Calculated properties

[MACE-MPA-0+D3(BJ) (machine-learned potential)] Be3Zn2O5 in R3m: V/N = 8.8 A^3/atom
[r²SCAN] Sn3Pb3Se2Te4 in C2/m: harmonic mean of the directional hole effective masses = 0.082 m_e
[PET-OMAD-S (machine-learned potential)] Be2Si2Bi3Sb in C2: V/N = 26.0 A^3/atom
[HSE] CdZnBa4 in Cmmm, under biaxial strain of -1.5% in the (001) plane: DOS within ~0.2 eV of E_F = 0.869 states/eV per atom, strain-induced change in total energy = 2.056 meV atom⁻¹, mean in-plane stress (negative in compression) = -0.488 GPa
[GFN1-xTB (tight binding)] GeSiC2 in P-4m2, under biaxial strain of +1.2% in the (001) plane: V/N = 11.9 A^3/atom
[r2SCAN+D3(BJ)-ATM] Bi2STeCl2 in P3m1, +2% axial strain in the [0001] direction: V/N = 31.2 A^3/atom
[LDA] Al2InP3 in Pmn2_1: computed E_g^dir = 1.057 eV
[r²SCAN] wurtzite cadmium selenide in P6_3mc, under biaxial strain of -1.5% in the (11-20) plane: computed energy gap = 1.09 eV; vs experimental value: unstrained CdSe (P63mc): band gap 1.74 eV (300 K)
[r2SCAN+SOC] AlTa2 in I4/mmm: DOS within ~0.2 eV of E_F = 0.892 states/eV per atom, mean magnitude of the group velocity on the Fermi surface = 3.071 10⁵ m/s
[r²SCAN] Zn3HgS4 in Cm, pressurized to 1.5 GPa: V/N = 20.6 A^3/atom
[r²SCAN] Cu2SiSeTe2 in Cmc2_1: V/N = 24.2 A^3/atom
[HSE] In3As2S in P-3m1: compression modulus = 72 GPa
[GGA-PBEsol] Co3Si in Pm-3m, under biaxial strain of +1.5% in the (111) plane, other dimensions fixed (remark: without LO-TO splitting): highest Γ-point phonon frequency = 334 1/cm
[r²SCAN] Ca2CdRbCsO4 in Cm: electron band mass = 0.38 m_e
[vdW-DF2] TiVW in P4/nmm: DOS within ~0.2 eV of E_F = 1.663 states/eV per atom
[HISS] B4P2BiSb in P-4m2 (remark: without LO-TO splitting): highest Γ-point phonon frequency = 753 1/cm
[DD-RSH-CAM] SnZrO4 in Cmmm: computed energy gap = 5.26 eV
[GGA-PBEsol] Ga2CuLiSe3S in Cm: harmonic mean of the directional hole effective masses = 0.357 m_e, isotropic shear modulus μ (Hill approximation) = 25.24 GPa, Hill Young's modulus E_H = 66.01 GPa, maximum zone-centre vibrational frequency of the computational cell = 423.4 1/cm, energy relative to the composition-weighted average of LiCuGa2Se4 and LiCuGa2S4 in their I-42m forms = 2.363 meV atom⁻¹, Poisson's ratio (Voigt–Reuss–Hill average) = 0.308
[GGA-PBEsol] Na8SF6 in R-3, constrained to the Ag8SF6 lattice (remark: without LO-TO splitting): highest Γ-point phonon frequency = 381 1/cm
[HSE] In4AuCo in P4/mmm: lowest optical phonon frequency at Γ (imaginary shown as negative) = 75.52 1/cm
[PET-MAD-S 1.6+D3(BJ) (machine-learned potential)] CdAg2SiTe4 in I-42m: V/N = 31.0 A^3/atom
[HSE] Zn5CdTe6 in P31m (remark: doubtful: it includes the strain energy of another functional's geometry): energy relative to the composition-weighted average of ZnTe and CdTe in their P63mc forms = 4.249 meV atom⁻¹
[GGA-PBEsol] ScInO3 in R3c: single-crystal elastic constant C33 = 229.0 GPa, single-crystal elastic constant C44 = 71.18 GPa, Poisson's ratio (Voigt–Reuss–Hill average) = 0.323, polycrystalline longitudinal sound velocity = 6.898 km s⁻¹, v_t (polycrystal) = 3.528 km s⁻¹, θ_D from the mean sound velocity = 511.2 K
[HSE] Cu2STe in P-4m2, under biaxial strain of +2.4% in the (100) plane, other dimensions fixed: DOS within ~0.2 eV of E_F = 0.472 states/eV per atom, mean magnitude of the group velocity on the Fermi surface = 5.738 10⁵ m/s